Calculated properties

At the PET-OMAD-S (machine-learned potential) level, AsP$_{3}$Y$_{4}$ (No. 221) shows a bulk modulus of 75 GPa.
According to DFT-PBEsol, γ-magnesium orthogermanate ((001) in-plane biaxial strain of +0.75%) has an electron effective mass of 0.32 electron masses.